Task: estimate the rev-vdW-DF2 result for the band of the bend of OH bonded to two Hf (the higher in wavenumber of 2 such; 2 modes per cell) at the reacting site before the step O-H* + MoOCl4 → O-MoOCl3* + HCl on hydroxylated monoclinic HfO2(-111), with 2.3 terminal OH and 2.3 bridging OH per nm² (1.3 nm² cell) (remark: not checked against measurements; other bonds also changed, which the equation doesn't show).
Answer: infrared intensity (per cell, field normal to the surface) 1.4 km/mol

Task: estimate the rev-vdW-DF2 result for the band of the torsion of OH bonded to Si (mixed with the motion of the slab's own bonds; skeletal bend at Si bonded to four O; one mode per cell) at the reacting site before the step O-H* + (O)2Hf(C5H5)(NMe2)* → (O)3Hf(C5H5)* + HNMe2 (earlier: HfCp(NMe2)3 binds at O-H and loses NMe2 as HNMe2, then the grafted group loses NMe2 as HNMe2 to another O-H) on amorphous SiO₂ surface with 4.1 OH groups per nm² (1.5 nm² per periodic cell) (remark: not checked against measurements; one small patch, and a learned potential made the glass; less sure, as it couples to atoms that were held).
Answer: infrared intensity (per cell, field normal to the surface) 1.5 km/mol

Q: What does DFT-PBEsol give for the band of the O-H stretch of hydrogen-bonded OH bonded to Si (one mode per cell) at the reacting site after the step O-H* + HfCl4 → O-HfCl3* + HCl on Si(111) slab bearing a single chemisorbed OH on every top-layer atom (1.2 nm² per periodic cell) (remark: not checked against measurements; an idealized termination; the product may have lower forms; rough, from few k-points)?
A: The infrared intensity (per cell, summed over both in-plane directions) is 1200 km/mol.

Q: What does rev-vdW-DF2 give for the band of the umbrella of CH3 bonded to C (2 modes per cell) at the reacting site after the step Ru(dmbd)(CO)3 → Ru(dmbd)(CO)2* + CO (dmbd = 2,3-dimethylbutadiene) on hydroxylated α-Al2O3(0001), with 15.3 bridging OH per nm² (1.4 nm² cell) (remark: not checked against measurements; the product may have lower forms)?
A: The infrared intensity (per cell, field normal to the surface) is 4.7 km/mol.

Task: estimate the HSE06-D3(BJ) result for the band of the symmetric N-H stretch of weakly hydrogen-bonded NH2 bonded to Si (one mode per cell) at the reacting site after the step N-H* + RuCp2 → N-Ru(C5H5)* + CpH on β-Si₃N₄(0001) (NH₂: 6.0 nm⁻², NH: 6.0 nm⁻²) (1.5 nm² per periodic cell) (remark: not checked against measurements; the product may have lower forms).
Answer: infrared intensity (per cell, field normal to the surface) 19 km/mol

Task: estimate the DFT-PBEsol result for the band of the antisymmetric N-C stretch of CH2 bonded to C and N (mixed with the rock of CH3 bonded to C; one mode per cell) at the reacting site before the step O-SiH2(NEt2)* + H2O → O-SiH2(OH)* + HNEt2 (earlier: SiH2(NEt2)2 binds at O-H and loses NEt2 as HNEt2) on amorphous InGaZnO4 with 6.9 OH per nm² (1.2 nm² cell) (remark: not checked against measurements; one small patch, and a learned potential made the glass).
Answer: infrared intensity (per cell, field normal to the surface) 1.1 km/mol

Task: estimate the DFT-PBEsol result for the band of the rock of CH3 bonded to C (mixed with the twist of CH2 bonded to C and Zn; the highest in wavenumber of 4 such; one mode per cell) at the reacting site after the step ZnEt2 → ZnEt* + Et* on Ru(0001) + 1/4 ML O (hcp hollows, 2×2) (1.0 nm² per periodic cell) (remark: not checked against measurements; the product may have lower forms).
Answer: infrared intensity (per cell, field normal to the surface) 0.0 km/mol

Task: estimate the rev-vdW-DF2 result for the band of the skeletal bend at CH bonded to two C and Ir (mixed with the antisymmetric Ir-C stretch of CH bonded to two C and Ir; the 3rd highest in wavenumber of 4 such; one mode per cell) at the reacting site after the step RuCp2 → Ru(C5H5)* + C5H5* on bare Ir(111) (1.0 nm² cell) (remark: not checked against measurements; the product may have lower forms).
Answer: infrared intensity (per cell, field normal to the surface) 0.0 km/mol